Computed values

Formula & System & Theory & Remark & O K-edge XAS peak cross-section (1st of 4 peaks) [Mb] & O K-edge absorption cross section at the 2nd of 4 peaks [Mb] & O K-edge XAS peak height (absolute cross section, 3rd of 4 peaks) [Mb] & Photoabsorption cross-section σ at O K-edge peak 4 of 4 [Mb] \\
\hline
amorphous InGaZnO₄ & O atom (neighbours In at 2.09 Å (which has 5 O), In at 2.10 Å (5 O), In at 2.14 Å (5 O); 2.63 Å from the defect) at an O vacancy (charge +2; the missing O was bonded to 2 In and 2 Zn; nearest metals Zn at 2.2 Å, In at 2.4 Å, In at 2.4 Å, Ga at 3.0 Å and Zn at 3.5 Å), broadened by 1 eV, energy scale aligned to the experimental peak of ZnO & LAK with a full core hole on r²SCAN geometries & not checked against measurements; a learned potential made the glass; includes a lasting rearrangement of the glass & 0.90 & 0.58 & 0.60 & 0.50 \\